compound, system, functional, remark, "bulk stress σxx at the same strain (x along the 4.87 Å in-plane cell edge, tension positive) [GPa]", normal stress in the film plane at 90° to the 4.87 Å cell edge for bulk material under identical strain (compression negative) [GPa], "magnitude of σxy in the identically strained bulk (x along the 4.87 Å cell edge, y in-plane) [GPa]", diagonal component of the surface stress tensor along the 4.87 Å cell edge (tension positive) [N/m], diagonal component of the surface stress tensor perpendicular to the 4.87 Å lattice vector (tension taken as positive) [N/m], magnitude of the surface shear stress along the 4.87 Å cell edge [N/m]
freestanding AlN thin film with (11-20) orientation and 10 cation layers derived from the wurtzite structure (P63mc), "biaxially strained by -2%, no adsorbates", r²SCAN+rVV10, not checked against measurements, -8.44, -8.55, 0.00, 0.17, 0.26, 0.00